Computed values

## W(NtBu)2(NMe2)2 adsorbed on bare α-quartz SiO2(0001), closed by siloxane bridges, molecular adsorption, coverage 0.70 nm⁻²
ωB97M-V//r2SCAN+rVV10 results
remark: not checked against measurements
adsorbate binding energy E_b (more negative = stronger binding): -0.83 eV

## MoP [P-6m2], WC-type structure, in tension along [10-10], other stresses relaxed
RPBE results
remark: not checked against measurements
ε_eng at peak tensile stress: 18.6 %